First-principles data

[PBEsol] BaCa3Se4 [Cmmm] (remark: doubtful): m_e* = 0.39 mₑ